Calculated properties

Within HSE06, the N_O–Zn_In pair in cubic In2O3 (charge +1, spin 1/2, on the In site with 6 O at a mean 2.19 Å, about C1 symmetry, nucleus: O with 1 N at 1.37 Å, 1 Zn at 2.15 Å and 1 In at 2.49 Å, 1.37 Å from the atom with the most spin) is found to have an a_iso(¹⁷O) of -29.4 MHz, a ¹⁷O dipolar hyperfine coupling T (A∥ = a_iso + 2T) of -44.3 MHz, a ¹⁷O quadrupolar coupling constant CQ of -11.0 MHz, an EFG asymmetry parameter η of 0.76, a spin density integrated over the atom's Voronoi cell of 0.243 electrons and an atomic s spin population ρs (PAW sphere) of 0.005 electrons.
A Zn atom (bonded to 5 O; 2.55 Å from the defect) at interstitial H (charge -1; as H on metal; nearest metals In at 1.9 Å, In at 2.5 Å, In at 2.5 Å, Zn at 2.5 Å and Ga at 2.7 Å) in amorphous In-Ga-Zn oxide (In:Ga:Zn = 2:1:3) was studied in HSE06 on r²SCAN geometries (remark: such values missed their lab check; a learned potential made the glass; usually not the lowest form at this charge), where its ⁶⁷Zn quadrupole coupling constant (C_Q) equals -28.5 MHz.
Within HSE06 on r²SCAN geometries, an O atom (bonded to 1 In and 2 Ga; 3.35 Å from the defect) at an O vacancy (charge 0; the missing O was bonded to 2 In and 2 Zn; nearest metals Zn at 1.4 Å, In at 1.8 Å, Zn at 2.3 Å, In at 3.1 Å and Zn at 3.2 Å) in In-Ga-Zn oxide (amorphous, 1:3:2 metal atomic ratio) (remark: such values missed their lab check; a learned potential made the glass) is found to have a ¹⁷O QCC (C_Q) of -2.66 MHz.
the gas-phase dissociative electron attachment e⁻ + Co(acac)(CO) → Co(acac)⁻ + CO (acac: acetylacetonato) was studied in B2GP-PLYP-D3(BJ)//ωB97X-D3(BJ) (remark: not checked against measurements), where its 0 K thermochemical threshold energy equals 2.06 eV.
Within harmonic transition-state theory on r²SCAN+rVV10//rev-vdW-DF2, the reaction Rh(C2H4)2(acac)* → Rh(C2H4)2* + acac* on Rh(111) precovered with 10.2 O per nm² (1.57 nm² cell, acac: acetylacetonate) (remark: the same calculation in rev-vdW-DF2 missed its lab check on clean surfaces' barriers; the energy of spin polarization is rev-vdW-DF2's; includes a transfer of charge that depends on the cell, and is probably overstated; the slab's lower magnetic state isn't used; may be too fast, as any rise to the separated fragments isn't counted) is found to have a log₁₀ of the forward rate constant kf (s⁻¹) at 200 °C of -5.0, a log₁₀ of the forward rate constant kf (s⁻¹) at 300 °C of -1.7 and a log₁₀ of the forward rate constant kf (s⁻¹) at 400 °C of 0.6.
Within TASK, a germanium vacancy (V_Ge) in the vicinity of the Ge(001)-HfO2 interface (0.5 Å into the Ge from interface 1, the upper (001) face of Ge against HfO2, at a site bonded to 2 Ge + 2 O) (remark: one site in one model; one charge is only metastable; includes a wider rearrangement of the stack; not converged with the cell's size; the same calculation in HSE06 missed its lab check) is found to have a thermodynamic charge-state transition energy (-1/-2) from the top of the germanium valence band of 1.67 eV, a thermodynamic charge-state transition energy (-1/-4) from the top of the germanium valence band of 1.17 eV, a thermodynamic charge-state transition energy (-2/-3) from the top of the germanium valence band of 0.81 eV and a thermodynamic charge-state transition energy (-3/-4) from the top of the germanium valence band of 1.02 eV.
Within r²SCAN, an O atom (bonded to 4 Zn; 3.04 Å from the defect) at an O vacancy (charge +2; the missing O was bonded to 1 In and 3 Zn; nearest metals Zn at 2.2 Å, In at 2.3 Å, Zn at 2.3 Å, Zn at 2.5 Å and Zn at 3.3 Å) in amorphous oxide of In and Zn in the atomic ratio 1:5 (remark: not checked against measurements; a learned potential made the glass; without the cell's charged background, about 0.2 eV higher per unit of positive charge; with the core hole its sign may differ) is found to have a ΔEB(O 1s, initial state) with respect to the pristine-film O average of -0.17 eV and an O 1s binding energy shift in the initial-state approximation, relative to the same atom without the defect of -0.02 eV.
Within HSE06, F on O's site next to F on O's site in MgO (space group Fm-3m) (charge +1, spin 1/2, about D2h symmetry, nucleus: O with 6 Mg at 2.09 to 2.14 Å, 2.09 Å from the atom with the most spin, mean of 4 alike) (remark: this charge is never the stable one; the sign means little, as η is near 1) is found to have a ¹⁷O quadrupolar coupling constant CQ of -0.27 MHz and an EFG asymmetry parameter η of 0.90.
Within HSE06, Sb_Zn in ZnO (net spin moment: 0 μB for charge +3, 1 μB for charge +2, metastable defect configuration for charge +3) (remark: one charge is never the lowest (negative U); such energies were too low in their lab check) is found to have a vertical photoionization energy for electron emission from charge state +2 of 2.29 eV and an Eem^vert (h⁺ capture, initial q = +2) of 0.26 eV.
The reaction O-Y(MeCp)2* + H2O → O-Y(MeCp)(OH)* + MeCpH (co-reactant's ligand exchange; following O-H* + Y(MeCp)3 → O-Y(MeCp)2* + MeCpH; the grafted Y is bonded to one O and one OH of the surface) on hydroxylated bixbyite Y2O3(111), with 3.1 bridging OH per nm² (1.94 nm² cell) was studied in RPBE//r²SCAN+rVV10 (remark: r2SCAN+rVV10 missed its lab check on barriers; the barrier may be largely the molecule's release from another site), where its ΔE‡ (from the adsorbed state) equals 0.85 eV, its ΔE‡ measured from the infinitely separated reactants equals 0.36 eV and its backward barrier from the adsorbed products equals 0.33 eV.
The reaction SbH3(g) → SbH2* + H* (dissociative adsorption; SbH2 goes to the In atom and H to the P atom) at the two atoms of one dimer (bare In and bare P) on clean InP(001)-2×4 with mixed dimers (in-plane supercell area of 2.77 nm²) was studied in transition-state theory on r²SCAN+rVV10 (remark: this method missed its lab check on barriers), where its log10 of the gas-surface reaction rate per available site (s⁻¹) at a reactant partial pressure of 1 Torr and 400 °C equals 1.1, its log10 of the gas-surface reaction rate per available site (s⁻¹) at a reactant partial pressure of 1 Torr and 550 °C equals 1.5, its log10 of the gas-surface reaction rate per available site (s⁻¹) at a reactant partial pressure of 1 Torr and 700 °C equals 1.7, its log10(k/s⁻¹) from the adsorbed state at 400 °C equals 6.9, its log10(k/s⁻¹) from the adsorbed state at 550 °C equals 7.8 and its log10(k/s⁻¹) from the adsorbed state at 700 °C equals 8.5.
the gas-phase reaction HfCpCl3 + SiH(OSiH3)3 → HfHCpCl2 + SiCl(OSiH3)3 (second reactant: a molecular model of a hydride; surface modeled: silica) was studied in ωB97X-D3(BJ), where its ΔS_rxn at 298 K and 1 bar equals 6.7 J/(mol K).
Within LDA, Hf0.5Zr0.5O2 in space group Pca2₁ (No. 29) (Hf16Zr16O64 SQS (one configuration), (011) film strained biaxially by +3%, collective polarization reversal with role reversal of polar and spacer layers) (remark: the same calculation in r2SCAN+rVV10 missed its lab check; real films switch at far lower fields) is found to have an intrinsic coercive field from max. dE/dP along the path, forward switching of 14.2 MV/cm and a backward intrinsic coercive field (maximum-slope estimate from the switching path) of 11.5 MV/cm.
Within r²SCAN, a Zn atom (neighbours O at 1.90, 1.91 and 1.94 Å; nearest metal In at 2.97 Å; 3.68 Å from the defect) at interstitial H (charge +1; as a hydroxyl; nearest metals Ga at 2.4 Å, In at 2.6 Å, In at 2.7 Å, Zn at 2.8 Å and In at 3.0 Å) in In-Ga-Zn oxide (amorphous, 3:1:1 metal atomic ratio) (remark: such values missed their lab check; a learned potential made the glass) is found to have a ⁶⁷Zn quadrupole coupling constant (C_Q) of 48.1 MHz and an EFG asymmetry parameter η of 0.16.
Within HISS, an O vacancy near the interface of orthorhombic HfO2(100) on amorphous SiO2 (1.9 Å into the amorphous SiO2 from interface 1, total charge 0, reaction: Si-Si + H2 → Si-H + H-Si) (remark: one path at one site in one model; may include a change elsewhere in the stack; the products have a lower arrangement; not checked against measurements) is found to have an EFS − E(site⁰) − E(H2, gas) of 0.47 eV.
Within PBEsol, a kink in the [001]-oriented step on the (110) surface of W (space group #229) (no reconstruction, (14 7 -1) vicinal surface with 6.7 Å wide terraces and a kink-kink distance of 11.0 Å, average for 11-fold coordinated W atoms (neighbors within 3.28 Å)) is found to have an outward displacement from the bulk position normal to the vicinal surface of -0.02 Å, a mean bond strain with respect to the bulk crystal of -0.2 % and an occupied d-band center relative to the Fermi level of -2.41 eV.
The Al_Si–Be_Si pair in 4H-SiC (lowest formation energy configuration for each q) was studied in DD-r²SCAN (remark: the pair may not be bound; not checked against measurements), where its relaxation volume (charge state -2, electron reservoir at the VBM) equals 3.9 Å^3, its trace of the relaxation volume tensor for q = -2, EF at the CBM equals 2.9 Å^3, its biaxial strain coefficient of the formation energy ((001) plane, tensile strain positive) in charge state -2, Fermi energy at the valence-band maximum equals -50 meV/%, its dE_f/dε for uniaxial stress ∥ [100] (ε > 0 in tension, q = -2, EF = E_VBM, min. over orientations) equals -31 meV/% and its maximum strain derivative of the defect formation energy over orientations, uniaxial tension along [100], charge state -2, Fermi level at the VBM equals -15 meV/%.
The Al_Hf–Ta_Hf pair in ordered Hf0.5Zr0.5O2 (space group #7) (atomically ordered alloy, global-minimum geometry for each charge state q) was studied in HSE06 (remark: the supercell may bias an open shell's anisotropy; not checked against measurements), where its lowest eigenvalue of the elastic dipole tensor in charge state +1, with the Fermi level at the VBM (positive for lattice expansion) equals -12.5 eV, its middle of the three eigenvalues of the elastic dipole P, charge state q = +1, Fermi level pinned at the VBM, P > 0 for expansion equals -9.3 eV and its largest elastic dipole eigenvalue at charge +1, Fermi energy at the valence-band maximum (positive if the lattice expands) equals -2.6 eV.
Within binary-encounter-Bethe (BEB) theory on G0W0 levels//ωB97X-D3(BJ), gaseous LuCl3 (name: lutetium trichloride) (remark: not checked against measurements) is found to have a total ionization cross section at an incident electron energy of 12 eV of 0.0254 Å², a total ionization cross section at an incident electron energy of 15 eV of 2.08 Å², a total ionization cross section at an incident electron energy of 20 eV of 5.50 Å², a total ionization cross section at an incident electron energy of 30 eV of 9.89 Å², a total ionization cross section at an incident electron energy of 50 eV of 13.4 Å² and a total ionization cross section at an incident electron energy of 70 eV of 14.1 Å².
Within collision-limit rate theory on CCSD(T)//ωB97X-D3(BJ), the protonolysis reaction IrCl(CO)3 + HN(CH3)2 → Ir(N(CH3)2)(CO)3 + HCl in the gas phase (remark: the same calculation in ωB97M-V missed its lab check on rates; no saddle was found, and the real rate may be far lower) is found to have a log10 of an upper limit on the rate constant (cm³ molecule⁻¹ s⁻¹) at 100 °C in the high-pressure limit of -22.6, a log10 of an upper limit on the rate constant (cm³ molecule⁻¹ s⁻¹) at 200 °C in the high-pressure limit of -20.1, a log10 of an upper limit on the rate constant (cm³ molecule⁻¹ s⁻¹) at 300 °C in the high-pressure limit of -18.5 and a log10 of an upper limit on the rate constant (cm³ molecule⁻¹ s⁻¹) at 400 °C in the high-pressure limit of -17.3.
Within PBEsol on HSE06 geometries, Ni_Si in zinc blende Si0.5Ge0.5 (space group #216) (an ordered alloy, charge -1, spin 1/2, about Cs symmetry, nucleus: Ge with 1 Ni at 2.35 Å and 3 Si at 2.39 to 2.44 Å, 2.35 Å from the atom with the most spin, mean of 2 alike) (remark: not the lowest state that a search found; not HSE06's ground state; the isotropic part lacks core polarization) is found to have a ⁷³Ge isotropic HF parameter a of -44.0 MHz and a ⁷³Ge dipolar hyperfine constant T (A∥ = a_iso + 2T) of -4.27 MHz.
Cu_i in ordered In0.25Al0.75As (space group #215) (chemically ordered alloy) was studied in HSE06, where its nearest-neighbour Cu–Al distance, charge state 0 equals 2.46 Å and its nearest-neighbour Cu–Al distance, charge state -1 equals 2.43 Å.
Al_Ti in tetragonal SrTiO3 (space group #140) (net spin moment: 2 μB for charge +1, 1 μB for charge 0) was studied in HSE06 (remark: one charge is never the lowest (negative U); depends on the cell's size; may include a distortion of the host itself; from an extrapolated curve; such barriers missed their lab check, and real ones can be far lower), where its classical thermal barrier for electron capture from the 1D configuration-coordinate model, starting charge state +1 equals 0.78 eV, its activation barrier for capture of an electron at charge +1, Marcus model equals 0.71 eV, its classical hole capture barrier at charge 0 from the configuration coordinate diagram equals 0.13 eV and its Eb (Marcus), hole capture, q = 0 equals 0.15 eV.
An ordered monolayer of the amine C12H27N (R-NH2 → RNH2*, R = dodecyl) on unpassivated (010) face of β-Ga2O3 (areal density 1.46 nm⁻², 1-molecule supercell) was studied in optB88-vdW on rev-vdW-DF2 geometries (remark: this kind of calculation missed its lab check; such changes were mostly too negative), where its change in work function after coating, taken as the vacuum-level step with band bending neglected equals -0.93 eV.